Simulation summary

N12 predicts that a neutral Cr vacancy (V_Cr) in CrTiHf2N4 [I-4m2] (32-atom supercell, elemental reference states) (remark: doubtful: it includes the strain energy of another functional's geometry) has an E_f of -0.2 eV.
RS-DDH predicts that B incorporated on the C sublattice (B_C) in calcite (calcium carbonate) (1 out of 8) has a calculated largest spacing between adjacent energy levels near the Fermi level of 5.716 eV, a calculated energy of the lowest unoccupied state relative to the highest occupied state of 3.400 eV, a total spin magnetic moment of the cell of 1 μB and a highest spin moment of any atom of 0.255 μB.